According to r2SCAN+SOC, TaGeW2Si2 [#38] has a density of states within about 0.2 eV of the Fermi energy of 0.513 states/eV per atom.
At the LDA level, simple cubic antimony shows a computed electronic band gap of 0.0 eV. Experiment gives Sb (amorphous) a band gap of 0.1 eV.